Within r2SCAN+rVV10, antipolar orthorhombic (Pbca) Hf0.5Zr0.5O2 with Ce on 6.25% of the cation sites (clamped to the polar phase's (001) plane at +3% biaxial strain, in its own lowest orientation, one quasi-random Hf15Zr15Ce2O64 cell) is found to have a crystal volume per cation-sublattice site of 34.82 Å³ and a σ_in-plane, mean (+ tensile, − compressive) of 11.0 GPa.
planar-constrained hexagonal h-GaN with 8.33% of the cations replaced by Mg and 8.33% by Zr (film constrained in plane to the (0001) net of the wurtzite phase, equibiaxial strain 0%, alloy modeled by one Ga40Mg4Zr4N48 SQS) was studied in r2SCAN+rVV10, where its crystal volume per cation-sublattice site equals 22.48 Å³, its c-to-a ratio equals 1.538 and its σ_in-plane, mean (+ tensile, − compressive) equals -18.2 GPa.
Within r2SCAN+rVV10, B3-type GaN with cation-site occupancies of 16.7% Zn and 16.7% Sn (fully relaxed, single Ga32Zn8Sn8N48 SQS) is found to have a crystal volume per cation-sublattice site of 23.97 Å³.
polar orthorhombic (Pca21) Hf0.5Zr0.5O2 with Mg on 3.12% of the cation sites and compensating vacancies on 1.56% of the O sites ((001) film at +1% biaxial strain, one quasi-random Zr16Hf15MgO63 cell, uniform polarization reversal through the tetragonal structure) was studied in r2SCAN+rVV10, where its volume per cation at the transition state equals 33.99 Å³ and its calculated E_gap (at the transition state) equals 4.49 eV.
Within r2SCAN+rVV10, polar orthorhombic (Pca21) ZrO2 with Sn on 6.25% of the cation sites ((111) film at +2% biaxial strain, one quasi-random Zr30Sn2O64 cell, uniform polarization reversal through the tetragonal structure) is found to have a volume per cation at the transition state of 34.52 Å³ and a calculated E_gap (at the transition state) of 4.33 eV.
Within r2SCAN+rVV10, sphalerite-type AlN with 2.08% Ca occupancy of the cation sites and 2.08% O occupancy of the anion sites (fully relaxed, single Al47CaN47O SQS) is found to have a crystal volume per cation-sublattice site of 21.02 Å³.
Within r2SCAN+rVV10, B3-type ZnO with cation-site occupancies of 16.7% Li and 16.7% Ga (fully relaxed, single Zn32Li8Ga8O48 SQS) is found to have a crystal volume per cation-sublattice site of 22.74 Å³.
zinc blende ZnO with Si on 4.17% of the cation sites and compensating vacancies on 4.17% of the cation sites (stress-free, one quasi-random Zn44Si2O48 cell) was studied in r2SCAN+rVV10, where its crystal volume per cation-sublattice site equals 23.14 Å³.
Within r2SCAN+rVV10, w-ZnO:Co with Co at 8.33% of cation sites (zero stress, one Zn44Co4O48 SQS supercell, best unconstrained minimum-energy path found for switching 48 f.u.) is found to have a volume per cation at the transition state of 23.89 Å³ and a c/a (TS) of 1.601.
Within r2SCAN+rVV10, orthorhombic antipolar HfO2 (space group No. 61, Pbca) containing magnesium on 6.25% of its cation sites and charge-balancing oxygen vacancies on 3.12% of its O sites (polar-phase (111) in-plane lattice, ε_∥ = -2%, this phase in its lowest-energy epitaxial orientation, single quasirandom Hf30Mg2O62 supercell) is found to have a crystal volume per cation-sublattice site of 32.28 Å³ and a σ_in-plane, mean (+ tensile, − compressive) of -5.6 GPa.
HfO2, tetragonal, S.G. P42/nmc, cation sites 9.38% Ga and 9.38% V (fully relaxed, single Hf26Ga3V3O64 SQS) was studied in r2SCAN+rVV10 (remark: the tetragonal cell is distorted, and is tetragonal only on average), where its crystal volume per cation-sublattice site equals 33.05 Å³.
polar orthorhombic Hf0.5Zr0.5O2 (space group 29) with cation-site Cr at 12.5% and compensating O vacancies on 3.12% of the O sublattice (zero stress, one Hf14Zr14Cr4O62 SQS supercell, best unconstrained minimum-energy path found for switching 32 f.u.) was studied in r2SCAN+rVV10 (remark: the saddle is unconfirmed), where its volume per cation at the transition state equals 33.16 Å³ and its calculated E_gap (at the transition state) equals 2.01 eV.